Computed values

a-InGaZnO4 model prepared by cooling at 3 K/ps, O atom (bonded to 2 In and 2 Zn at 2.04 to 2.17 Å), undefected host, quenched structure no. 5 by r2SCAN with semicore states (remark: such values missed their lab check; a learned potential made the glass) → quadrupole coupling C_Q of ¹⁷O 3.33 MHz